First-principles data

Compound, Symmetry, System, Functional, Remark, Result
Pt2S3Te, Pm, -, LDA, -, theoretical band gap 0.0 eV
InGa3PSb3, P1, "(010) surface, 10.7 Å film", HSE06, doubtful: it includes the strain energy of another functional's geometry, surface energy 0.4 J/m2
Li2 S3 Te1, P2_1/c, -, MACE-MPA-0 (machine-learned potential), -, volume 21 Å³/atom
Y3Ir2NiAl3, P31m, "neutral Y vacancy, 27-atom cell", PBEsol, -, density of states within about 0.4 eV of the Fermi level 0.607 states/eV per atom
Ge10 Si1 Sn1, P3m1, "neutral vacancy on the germanium sublattice (site 9 of 10), 48 atoms/cell", HSE06, "doubtful: the moment doesn't fit the electron count, so bands are partly filled on this k-mesh", theoretical gap between filled and empty levels 0.000 eV; net spin moment of the cell 1 μB; largest spin moment on one atom 0.203 μB
(001) Cl2 I4 Rb2 Zr1 surface, C2/m, 19.2 Å thick, PBEsol, -, theoretical band gap 1.9 eV
H1 I1 Se1 Zr1, R3m, "ultrathin sheet, 1 layer thick", rev-vdW-DF2, -, formation energy -1.1 eV/atom
Ga8P2As3Sb3, Pm, "neutral Ga vacancy (site 4 of 8), 32-atom cell", r2SCAN, -, mean outward shift of the defect site's first shell of neighbours -0.163 Å; largest shift of a host atom 0.515 Å
Cu1 Ga1 Ni1 Rh1, -, "(110)-oriented slab, around 8 angstroms thick, outermost copper swapped out for gold", HSE06, -, work function 5.1 eV
Mo1 S3 Se1 W1, -, "vanadium incorporated on the tungsten sublattice in a sheet, 1/6 substitution", r2SCAN, doubtful, work function 6.0 eV
Co5 Hf1 Zr4, P4/mmm, "titanium incorporated on the zirconium sublattice (site 1 of 2), 1/16 substitution", PBEsol, -, density of states within about 0.4 eV of the Fermi level 1.032 states/eV per atom; spin polarisation near the Fermi level -1.87 %
Rb2CuTaSe4, Fddd, "(010) surface, 17.3 Å film", HISS, doubtful: it includes the strain energy of another functional's geometry, surface energy 0.2 J/m2